Calculated properties

Q: What does r2SCAN+rVV10 give for a Si atom (bonded to 2 H and I, and to O of the surface) of intact adsorbed SiH2I2 on pristine ($\bar{1}$11) facet of m-ZrO$_{2}$ (adsorbate coverage of 0.75 per nm²) (remark: partly dissociated, with a bond stretched by over 18%; at best metastable, as a reacted form is lower)?
A: The bond length Si-H is 1.47 Å, the bond length Si-I is 2.55 Å, the bond length Si-O (to the surface) is 1.66 Å and the height above the adsorbate-free surface's top heavy atom is 1.5 Å.